When ML PtS2 atop polar ML CuBiP2S6 (cells: √3×√3 on 1×1, rotation: 30°, strained to fit: polar layer, its dipole: away from PtS2, its contact side: without Cu) is calculated with r²SCAN+rVV10 (remark: not checked against measurements), the valence band maximum relative to the vacuum above (at 0.47 of the way from Γ to M in the supercell's folded zone) is -6.367 eV, the layer-resolved VBM weight (layer 1, numbered bottom to top) is 78 %, the layer-resolved VBM weight (layer 2, numbered bottom to top) is 22 %, the conduction band minimum relative to the vacuum above (at 0.72 of the way from Γ to K in the supercell's folded zone) is -4.636 eV, the layer 1 contribution to the CBM (layers counted from the bottom) is 4 % and the layer 2 contribution to the CBM (layers counted from the bottom) is 96 %.

We ran vdW-DF2 on dicobalt hexacarbonyl tert-butylacetylene adsorbed on bare Cu(111) (coverage 0.67 per nm², intact) (remark: the same calculation in r2SCAN+rVV10 missed its lab check; partly dissociated, with a bond stretched by over 18%) and found that its binding energy to the surface (negative if bound) is 0.24 eV.

When a Zn atom occupying a Si lattice site in zinc-blende silicon carbide (total magnetic moment 1 μB for q = -1 and 0 μB for q = -2) is calculated with DD-r²SCAN + one-dimensional multiphonon theory with HSE06 coupling (remark: such values missed their lab check badly, and real capture can be far faster), the electron capture cross section by direct multiphonon emission at 300 K for the defect in charge state -1 is 8.2e-20 cm².

We ran binary-encounter-Bethe (BEB) theory on G0W0 levels//ωB97X-D3(BJ) on gaseous W(PF3) (name: (trifluorophosphine)tungsten) (remark: not checked against measurements; a ground state's spin is unsure) and found that its electron-impact TICS at 8 eV is 0.312 Å², its electron-impact TICS at 10 eV is 1.58 Å², its electron-impact TICS at 12 eV is 2.81 Å², its electron-impact TICS at 15 eV is 4.38 Å², its electron-impact TICS at 20 eV is 6.87 Å² and its electron-impact TICS at 30 eV is 10.4 Å².

We ran BEEF-vdW on rescaled rev-vdW-DF2 geometries on S in place of one Ti atom 3.8 Å below the Si/Ti-terminated Ti5Si3(0001) surface (remark: the same calculation in rev-vdW-DF2 missed its lab check on pure metals) and found that its substitutional formation energy E_f (μ_S from gaseous H2S minus H2, μ_Ti from bulk solid Ti) is 2.64 eV.

We ran r2SCAN on a Ni atom occupying a Zn lattice site in zinc-blende ZnS (lowest-energy structure taken separately for each charge) (remark: not checked against measurements) and found that its relaxation volume in charge state 0 is -2.9 Å^3, its slope of the defect formation energy versus biaxial strain in the (001) plane (tensile positive) for charge state 0 is 12 meV/%, its minimum ∂E_form/∂ε over orientations, uniaxial tension along [110] with lateral relaxation, charge state 0 is -3 meV/% and its strain derivative of the defect formation energy for uniaxial stress along [110] (tensile strain positive), charge state 0, maximum over defect orientations is 15 meV/%.

When interstitial F (F_{i}) diffusion in Ti2CN in I41/amd (at rest: F in a N site, N expelled, highest 3D-diffusion saddle, F neighbours 3 Ti, 2 N, 2 C, host N off lattice sites) is calculated with r2SCAN, the QTAIM atomic charge q(F) is -0.79 e and the F Bader volume is 7.8 Å^3.

When the reaction Co(EtCp)2(g) + 2 SiCl4(g) + 9 H2(g) → CoSi2(s) + 7 C2H4(g) + 8 HCl(g) is calculated with rev-vdW-DF2 (remark: this method missed its lab check, putting depositions too far uphill), the E_elec(products) − E_elec(reactants) is 6.46 eV, the Gibbs free energy of reaction at 200 °C and 1 bar partial pressure of each gas is 3.75 eV, the Gibbs free energy of reaction at 300 °C and 1 bar partial pressure of each gas is 3.08 eV and the Gibbs free energy of reaction at 400 °C and 1 bar partial pressure of each gas is 2.44 eV.

We ran r2SCAN on Ca on Ga's site next to Mg on Ga's site in wurtzite GaN in P63mc (in its lowest form at each charge) (remark: the pair may not be bound; not checked against measurements) and found that its charge-state transition level (-/2-) referenced to the VBM is 0.86 eV, its rate of change with pressure of ET − EV for the (-1/-2) level is 5 meV/GPa and its linear pressure coefficient of E_CBM − ε(-1/-2) is 31 meV/GPa.

We ran r2SCAN on an O atom (bonded to 2 In, 1 Ga and 1 Zn at 1.97 to 2.33 Å) in In-Ga-Zn oxide (amorphous, 5:1:3 metal atomic ratio) (pristine, quenched model 5) (remark: such values missed their lab check; a learned potential made the glass) and found that its ¹⁷O quadrupole coupling C_Q (eQV_zz/h) is 2.28 MHz and its quadrupolar asymmetry parameter ηQ is 0.22.

When an O atom (bonded to 1 In and 2 Ga at 1.80 to 2.15 Å) in In-Ga-Zn oxide (amorphous, 2:3:1 metal atomic ratio) (pristine, quenched model 3) is calculated with r2SCAN (remark: such values missed their lab check; a learned potential made the glass), the ¹⁷O quadrupole coupling C_Q (eQV_zz/h) is 4.09 MHz and the quadrupolar asymmetry parameter ηQ is 0.86.

When an O vacancy (charge 0; 2.8 Å into the amorphous Al2O3 from the interface; nearest its centre are Al at 1.2 Å, Al at 1.8 Å and Al at 2.2 Å) in a stack of Al2O3/In0.5Ga0.5As(001) stack (As-terminated substrate) is calculated with PBEsol on HSE06 geometries (remark: atoms' shifts narrowly missed their lab check; one small model of the interface; the alloy is an ordered stand-in), the initial-state O 1s core-level shift (CLS) in binding energy due to the defect for a single atom at 2.7 Å from its centre (lower in value of 2 inequivalent sites there) is -0.23 eV, the defect-induced O 1s XPS binding energy shift in the initial-state approximation for the one atom of the higher-valued of 2 types located 2.7 Å from the center of the defect is 0.10 eV, the initial-state O 1s XPS shift produced by the defect at a single atomic site 2.8 Å from its center is 0.10 eV, the initial-state O 1s core-level shift (CLS) in binding energy due to the defect for a single atom at 2.9 Å from its centre (lower in value of 2 inequivalent sites there) is -0.20 eV, the defect-induced O 1s XPS binding energy shift in the initial-state approximation for the one atom of the higher-valued of 2 types located 2.9 Å from the center of the defect is 0.27 eV and the initial-state Al 2p XPS shift produced by the defect at a single atomic site 3.2 Å from its center is 0.04 eV.

When Cr impurity at the bcc-Mo Σ13(510)[001] STGB (one segregated atom for every 0.76 nm² of boundary) is calculated with RPBE (remark: only its sign in r2SCAN was checked against measurements), the Rice-Wang strengthening energy per solute atom (positive = strengthening, negative = embrittling), solute left at its as-cleaved site is 0.09 eV.

We ran HSE06 ΔSCF on r²SCAN geometries on the Ca–Hf complex (Ca_{Al}–Hf_{Al}) in alpha-aluminum oxide in R-3c (charge 0, atom: O with 2 Al at 1.84 to 1.86 Å, 1 Hf at 2.06 Å and 1 Ca at 2.36 Å, 2.1 Å from the defect) (remark: such values missed their lab check) and found that its O 1s core-level shift (CLS) referenced to the ideal bulk crystal is -0.35 eV.

We ran r²SCAN ΔSCF on a Zn atom (with a share of the trapped electrons; neighbours O at 1.91, 1.97 and 2.05 Å; nearest metal In at 2.52 Å; 4.36 Å from the defect) at interstitial H (charge -1; as a hydroxyl; nearest metals In at 2.4 Å, In at 2.7 Å, In at 2.7 Å, In at 3.0 Å and Ga at 3.2 Å) in In-Ga-Zn oxide (amorphous, 3:1:1 metal atomic ratio) (remark: not checked against measurements; a learned potential made the glass; the structure isn't a minimum in HSE06; it may ionize in a larger cell; metals trap two of the electrons, and in HSE06 such forms are almost never as stable as charge +1; without the cell's charged background, about 0.2 eV higher per unit of positive charge) and found that its ΔBE(Zn 2p) relative to the Zn mean in the defect-free film is -0.34 eV.

When the recoil ejection of F from the surface of HfO2(-111) (monoclinic, fluorinated, 18.3 F/nm²) (recoil of the topmost F atom (1 F-Hf bond to the surface) at 50° to the outward normal, random open azimuth, 1.31 nm² supercell at 0 K) is calculated with r²SCAN molecular dynamics (remark: not checked against measurements), the estimated final outward KE of ejected F following a recoil of 11.14 eV is 0.20 eV, the estimated final outward KE of ejected F following a recoil of 13.14 eV is 0.89 eV and the estimated final outward KE of ejected F following a recoil of 16.05 eV is 2.04 eV.

When C diffusion along the (11-23)[1-100] symmetric tilt grain boundary in hcp Ru is calculated with PBEsol (remark: the same calculation in r2SCAN missed its lab check), the diffusion barrier of interstitial C along [1-100] is 0.55 eV and the diffusion barrier of interstitial C along [11-2-2] is 1.06 eV.

We ran PBEsol ΔSCF on r²SCAN+rVV10 geometries on a C atom (bonded to 3 H and C) of intact adsorbed RuCpEt(CO)2 on hydroxylated m-ZrO2(-111) slab with 4.5 bridge-bonded OH per nm² of surface (at a coverage of 0.75/nm²) (remark: its lab check passed, but had no case like this) and found that its BE(C 1s) relative to E_vac of the surface prior to adsorption (single-line experimental calibration) is 289.82 eV.

When SiH3 adsorbed on Ru/Si-terminated CsCl-type RuSi(110) precovered with 2.1 tmm per nm² (0.97 nm² cell, tmm: trimethylenemethane) is calculated with rev-vdW-DF2, the Bader charge on the adsorbate (net) is 0.05 e, the ΔΦ (after minus before adsorption) is 0.00 eV and the highest-frequency harmonic mode of the adsorbate is 2082 cm-1.

When V_O near the amorphous-Al2O3/SnO(001) interface (layer: amorphous Al2O3, distance from interface 2: 4.9 Å, bonded atoms: 3 Al) is calculated with r²SCAN+rVV10 (remark: one site in one model; shallow levels aren't counted; a lower structure may be missing), the charge state stable throughout the band gap of SnO is 2 e.

We ran ωB97X-D3(BJ) on the gas-phase protonolysis MoOF4 + (CH3)3CNH2 → MoO((CH3)3CNH)F3 + HF and found that its length of the newly formed Mo–N bond in the first product is 1.88 Å, its BO_Mayer(Mo–N) of the new bond in product 1 is 1.24, its Hirshfeld stockholder charge on the first product's molybdenum atom is 0.99 e, its H-F distance (new bond, second product) is 0.93 Å and its MBO(H–F) for the new bond in the second product is 0.97.

When the reaction O-Cr(acac)2* + H2O → O-Cr(OH)(acac)* + Hacac (co-reactant's ligand exchange; following O-H* + Cr(acac)3 → O-Cr(acac)2* + Hacac; the grafted Cr is bonded to one O and one OH of the surface) on silanol-terminated SiO2(101) in the α-cristobalite structure, αOH = 4.9 OH/nm² (single silanols only) (1.63 nm² surface cell) is calculated with ωB97M-V//r²SCAN+rVV10 (remark: r2SCAN+rVV10 missed its lab check on barriers; a lower path may exist; the path ends above the lowest product, and the step's own rise may be far lower; the saddle may be that of another motion), the energetic span of the reaction path, desorption included (largest rise from any state to a later one) is 3.02 eV.

We ran r²SCAN+rVV10 on a 4-atom platinum cluster supported on the bare (10-10) surface of wurtzite ZnO (minimum-energy configuration found, non-reacted with the surface) (remark: this method missed its lab check; the intact adatom is only metastable; rests on an intact structure that is metastable against reacting with the surface) and found that its cluster binding energy per atom vs. separated adatoms on the surface (positive = bound) is 1.24 eV and its detachment energy of one atom to an isolated adatom is 1.73 eV.

When Ti(C6H6)2 adsorbed on Si-terminated C54-TiSi2(111) precovered with 3.9 N(CH3)2 per nm² (1.82 nm² cell) is calculated with rev-vdW-DF2, the longest titanium-carbon bond length in the adsorbate is 2.25 Å and the C–C bond length in the adsorbate is 1.43 Å.

When a Pt atom (bonded to 5 C, and to N of the surface) of intact adsorbed Pt(MeCp)Me3 on bare β-Si3N4(0001) (coverage 0.67 per nm²) is calculated with r²SCAN+rVV10 (remark: the surface is metastable, as it has a lower form; partly dissociated, with a bond stretched by over 18%; at best metastable, as a reacted form is lower), the d_min(Pt–C) is 1.99 Å, the max. Pt-C bond distance is 2.51 Å, the adsorbate–substrate bond distance d(Pt–N) is 2.30 Å and the Δz above the uppermost heavy atom of the adsorbate-free surface is 2.1 Å.

When an In atom (with a share of the trapped electrons; neighbours O at 2.17, 2.18, 2.20, 2.37 and 2.37 Å; nearest metal In at 2.86 Å; 2.74 Å from the defect) at interstitial H (charge -1; as a hydroxyl; nearest metals Zn at 2.6 Å, Ga at 2.7 Å, In at 2.7 Å, In at 2.7 Å and Zn at 3.1 Å) in In-Ga-Zn oxide (amorphous, 2:1:1 metal atomic ratio) is calculated with r2SCAN (remark: such values missed their lab check, which had only other elements; a learned potential made the glass; it may ionize in a larger cell; metals trap two of the electrons, and in HSE06 such forms are almost never as stable as charge +1), the nuclear quadrupole interaction constant C_Q(¹¹⁵In) is 199 MHz and the quadrupolar asymmetry parameter ηQ is 0.69.

We ran DD-PBE0 on r²SCAN geometries on one Y interstitial in hydrogenated amorphous silicon carbide, a-SiC:H, at 42% H (ensemble mean over amorphous models, lowest-energy site in each) (remark: not checked against measurements; the glass is a bond-switching model; a charge between them is left out, as it didn't stay on the guest) and found that its charge-state transition level (3+/+) referenced to the VBM is 0.50 eV.

When the Si(GeH3)(OH)F-GeH3 SiGe cluster at the second transition state of aqueous H2O2 oxidation of its Si-Ge bond (3 further explicit waters, etchant at 1 mol/L, multistep oxidation; at this point: Ge-O forms, Si-Ge breaks, O-O breaks and H transfer) is calculated with ωB97M-V/SMD//B3LYP-D4, the Si(central)–Ge(leaving) Wiberg index is 0.66, the IAO charge on the central Si atom is 1.32 e and the intrinsic atomic orbital (IAO) charge of the departing germanium is 0.19 e.

We ran r²SCAN-D4//ωB97X-D3(BJ) on the gas-phase conversion of Al(CH3)(OH)Cl to Al(OH)2Cl via protonolysis by H2O with release of CH4 and found that its molar reaction enthalpy ΔrH at T = 298 K is -128.7 kJ/mol.

When gaseous GeHEt2 (name: diethylhydridogermanium) is calculated with G0W0@ωB97X-D3(BJ)//ωB97X-D3(BJ) (remark: not checked against measurements), the binding energy of occupied level 13, counted from the highest, with levels of like energy grouped is 16.8 eV, the binding energy of occupied level 14, counted from the highest, with levels of like energy grouped is 20.4 eV and the binding energy of occupied level 15, counted from the highest, with levels of like energy grouped is 24.1 eV.

We ran r²SCAN ΔSCF on r²SCAN+rVV10 geometries on an O atom (bonded to H and Si, and to Rh of the surface) of intact adsorbed SiMe3(OH) on clean (111) surface of rhodium (at a coverage of 1.01/nm²) (remark: its lab check passed, but had no case like this) and found that its O 1s BE (vs. EF, one-point calibration to experiment) is 532.32 eV.

We ran r²SCAN + harmonic transition-state theory on an interface-adjacent O vacancy for o-HfO2(100) on a-SiO2 (5.0 Å into the amorphous SiO2 from interface 1, total charge 0, reaction: Si-Si + H2 → Si-H + H-Si) (remark: one path at one site in one model; may include a change elsewhere in the stack; only H's modes are counted; no tunnelling; not checked against measurements) and found that its KIE (kH/kD) of the forward reaction at 125 °C is 1.6, its KIE (kH/kD) of the forward reaction at 400 °C is 1.8, its deuterium kinetic isotope effect (kH/kD) for the backward reaction at 125 °C is 2.6 and its deuterium kinetic isotope effect (kH/kD) for the backward reaction at 400 °C is 1.9.